| Crystal | System | Method | Remark | Energy of the solute at its most stable segregation site minus that on a substitutional site in bulk CoSi$_2$ [eV] |
|---|---|---|---|---|
| Ru substituting for Si at the coincidence interface of Si-terminated CoSi2(111) with Ti(0001) | one solute atom per 0.86 nm², matched at 7:12 surface cells, rotated by 10.9°, Ti strained by -2.2% and -2.2% | RPBE | not checked against measurements; an idealized interface, with no sites tried inside the Ti; the partner has distorted; a lower, rearranged form isn't counted; the interface was relaxed in a higher electronic state | -0.13 |